## tetragonal LaAgAl<sub>5</sub> (space group No. 123)
r2SCAN results
number of electrons in occupied 3p states per Al atom: 2.0
occupied Al 3p band center relative to the Fermi level: -3.37 eV

## orthorhombic Cr<sub>2</sub>FeRhN (space group No. 25)
r2SCAN results
Cr 3d projected DOS at the Fermi level (states/eV per Cr atom): 0.69
Fe 3d projected DOS at the Fermi level (states/eV per Fe atom): 0.63
Rh 4d projected DOS at the Fermi level (states/eV per Rh atom): 0.51
N 2p projected DOS at the Fermi level (states/eV per N atom): 0.11

## HfPt6Sb (space group P4/mmm)
r2SCAN results
Hf 5d projected DOS at the Fermi level (states/eV per Hf atom): 0.31
Pt 5d projected DOS at the Fermi level (states/eV per Pt atom): 0.32
Sb 5s projected DOS at the Fermi level (states/eV per Sb atom): 0.031
Sb 5p projected DOS at the Fermi level (states/eV per Sb atom): 0.85

## rhombohedral Fr<sub>2</sub>KV<sub>3</sub>F<sub>12</sub> (space group No. 148)
HSE06 results
largest absolute integrated magnetization in any V atomic sphere: 1.51 μ_B

## trigonal La<sub>2</sub>ScP<sub>3</sub> (space group No. 164)
r2SCAN results
La 5d projected DOS at the Fermi level (states/eV per La atom): 0.064
La 4f projected DOS at the Fermi level (states/eV per La atom): 0.014
Sc 3d projected DOS at the Fermi level (states/eV per Sc atom): 0.049
P 3p projected DOS at the Fermi level (states/eV per P atom): 0.052

## orthorhombic ScRhGe (space group No. 46)
r2SCAN results
number of electrons in occupied 3d states per Sc atom: 1.8
occupied Sc 3d band center relative to the Fermi level: -2.23 eV
number of electrons in occupied 4d states per Rh atom: 8.3
occupied Rh 4d band center relative to the Fermi level: -2.83 eV
number of electrons in occupied 4s states per Ge atom: 1.4
occupied Ge 4s band center relative to the Fermi level: -9.31 eV

## orthorhombic Sn<sub>5</sub>Sb<sub>4</sub>Te (space group No. 71)
r²SCAN+rVV10 results
K<sub>0</sub>: 58 GPa

## trigonal TlCuTcF<sub>6</sub> (space group No. 149)
HSE06 results
calculated direct band gap: 1.85 eV

## monoclinic K<sub>2</sub>Y<sub>2</sub>HfSe<sub>6</sub> (space group No. 12)
r²SCAN+rVV10 results
electron effective mass m*: 0.65 m0

## orthorhombic BaAu<sub>2</sub>Zn<sub>5</sub> (space group No. 71)
r2SCAN results
unscreened intraband plasma energy: 5.42 eV
minimum unscreened plasma energy over polarizations: 4.79 eV
lowest bulk plasmon energy: 10.79 eV
−ε′/ε″ (633 nm): 0.73
solar-weighted absorptance of an optically thick sample: 27 %
VLT (10 nm film): 22 %

## monoclinic C<sub>8</sub>H<sub>8</sub>Cd<sub>2</sub>N<sub>16</sub> (space group No. 14)
HSE06 results
calculated direct band gap: 2.75 eV
calculated band gap with SOC: 2.75 eV

## Y2MnPt3Ge4 (space group P-4m2)
r2SCAN results
number of electrons in occupied 4s states per Ge atom: 1.4
occupied Ge 4s band center relative to the Fermi level: -9.29 eV
number of electrons in occupied 4p states per Ge atom: 3.0
occupied Ge 4p band center relative to the Fermi level: -3.85 eV